formula; system; theory; electron-phonon resistivity at 300 K [micro-ohm cm]; experimental value
AlB2-type B2Y; +2% uniaxial strain along [11-20]; GGA-PBEsol; 13.7; unstrained B2Y (P6/mmm): resistivity = 39 μΩ cm (298 K)